Simulation summary

[r²SCAN + T-matrix and Boltzmann transport] AlSb (F-43m), H on Sb's site, neutral, H relaxed off the site, like an interstitial beside a vacancy, 1e20 defects/cm³ (remark: this method missed its lab check; rough, as an atom is too loosely held to be harmonic): average defect scattering rate of 0.5 THz phonons from the force-constant difference alone = 2.7 ns⁻¹, average defect scattering rate of 1 THz phonons from the force-constant difference alone = 22 ns⁻¹, average defect scattering rate of 1.5 THz phonons from the force-constant difference alone = 62 ns⁻¹, average defect scattering rate of 2 THz phonons from the force-constant difference alone = 79 ns⁻¹, average defect scattering rate of 3 THz phonons from the force-constant difference alone = 84 ns⁻¹
[PBEsol ΔSCF on r²SCAN+rVV10 geometries] bare, unpassivated (001) surface of the monoclinic polymorph of HfO2, Si atom (bonded to N and 3 C; Si-N 1.75 Å, Si-C 1.86 to 1.88 Å) of intact adsorbed SiMe3(NHSiMe3), 0.95 nm⁻² coverage (remark: not checked against measurements; the surface is metastable, as it has a lower form; at best metastable, as a reacted form is lower; a bond of the surface opens): Si 2p3/2 core-level shift relative to Si bonded to N and 3 C in gas-phase SiMe3(NHSiMe3) = -0.10 eV
[HSE06 at r²SCAN's lattice] cubic Y2O3 (Ia-3), Hf on Y's site next to interstitial O, charge -2, C1 symmetry, local vibrational mode: the 2nd highest of 3 (remark: its lab check passed, but had no case like this; may lie within the host's longitudinal optical band): harmonic wavenumber ν̃ = 640 cm-1
[rev-vdW-DF2//r²SCAN+rVV10] fluorinated m-ZrO2(-111) with 18.0 F/nm², reaction Zr(HCOO)* + 3 F* → Zr vacancy + ZrF3(HCOO)(g) at a top Zr atom (originally bonded to 6 F; already out on the surface, 6.4 Å from its lattice site), reconstructed surface, 1.33 nm² cell (remark: not checked against measurements; includes a rearrangement of the surface; the surface has many rebuilt forms, and lower ones may exist; the surface is metastable, as it has a lower form): E_des of the etch product = 2.38 eV
[r²SCAN with HSE06 band edges + a polaron self-interaction correction] YAG (Y3Al5O12) (Ia-3d), Li on Al's site, on the 24d site with 4 O neighbours at a mean 1.77 Å: E_ZPL (electron capture, initial charge -1) = 4.11 eV, relaxation energy for electron capture in charge state -1 = 1.31 eV, mean phonon energy ħω for electron capture at q = -1 = 62 meV, lower-bound estimate of the Huang–Rhys parameter S for electron trapping in charge state -1 = 21.1, classical energy barrier to non-radiative electron capture by the defect in charge state -1 = 1.50 eV, emission linewidth at 300 K for electron capture by the -1 charge state = 0.73 eV
[rev-vdW-DF2] elementary step HCOOH* → CHOH* + O* on C6H6-covered Mo(321) with 1.2 preadsorbed C6H6 per nm², in-plane cell area 1.67 nm² (remark: this method missed its lab check on clean surfaces' barriers; any barrier to entering the layer is left out): E_a,app (from the gas-phase reactant) = -1.34 eV
[HISS] 4H-SiC (P63mc, hexagonal), zinc substitutional on silicon (Zn_Si), Si(h) site, total magnetization 1 μ_B (q = -1) and 0 μ_B (q = -2) (remark: such values missed their lab check): vertical transition energy for radiative electron capture, initial charge state -1 = 1.63 eV, vertical photoionisation energy for electron release from charge state -2 = 2.60 eV, vertical luminescence energy for valence-band hole capture, initial defect charge -2 = 1.08 eV, vertical hole photoionization energy of the defect in charge state -1 = 2.05 eV
[RPBE//r²SCAN+rVV10] Si0.5Ge0.5(100) p(2×2), clean, with buckled (asymmetric) dimers, etch step (*Ge)(*GeCl)(*Si)SiCl → the surface without it + SiCl2(g) (SiCl2 leaving, with its neighbour's Cl; once the site has reacted with 1 Cl2), simulation cell of 1.22 nm² (remark: r2SCAN+rVV10 missed its lab check on barriers; for the first to leave a perfect terrace; one random arrangement of the alloy; the products lie above the transition state; the saddle covers only part of the step): E_a = 1.68 eV, effective barrier (largest energy rise from an earlier to a later state along the pathway, including desorption) = 2.99 eV
[RPBE] a single Co adatom on Cu(111) with a quarter monolayer of Cl (remark: the same calculation in r2SCAN+rVV10 missed its lab check on metal adatoms; the added element's arrangement is assumed): E_ads (vs. isolated atom, negative = bound) = -3.364 eV
[r²SCAN with half a core hole] In-Zn-O in the amorphous phase (In:Zn at. ratio 5:1), O atom (neighbours In at 2.14 Å (which has 6 O), In at 2.16 Å (6 O), In at 2.17 Å (5 O), In at 2.21 Å (5 O); 3.04 Å from the defect) at an O vacancy (charge 0; the missing O was bonded to 3 In; nearest metals In at 2.3 Å, In at 2.3 Å, In at 2.4 Å, In at 2.8 Å and In at 3.2 Å) (remark: such values missed their lab check; a learned potential made the glass): chemical shift of the O K absorption edge onset vs. the same atom with the defect absent = -0.47 eV, change in oxygen K-edge X-ray absorption centroid energy from that of the same atom without the defect = -0.19 eV
[transition-state theory with Eckart tunneling on PW6B95-D3(BJ)//ωB97X-D3(BJ)] ligand-exchange pathway from B(CH3)3 + SiCl(CH3)3 to BCl(CH3)2 + Si(CH3)4 in the gas phase (remark: not checked against measurements): log₁₀ of the rate coefficient in cm³ molecule⁻¹ s⁻¹ at 100 °C in the high-pressure limit = -41.1, log₁₀ of the rate coefficient in cm³ molecule⁻¹ s⁻¹ at 200 °C in the high-pressure limit = -35.7, log₁₀ of the rate coefficient in cm³ molecule⁻¹ s⁻¹ at 300 °C in the high-pressure limit = -32.1, log₁₀ of the rate coefficient in cm³ molecule⁻¹ s⁻¹ at 400 °C in the high-pressure limit = -29.6
[PBE0-D3(BJ)//ωB97X-D3(BJ)] vapor-phase SiCl2 insertion into a bond of Nb(CH3)3Cl2 producing Nb(SiCl2CH3)(CH3)2Cl2 (remark: the same calculation in ωB97M-V missed its lab check on activation energies; a lower saddle may exist): enthalpy of activation at 298 K (singlet pathway, from separated reactants) = 7.6 kJ/mol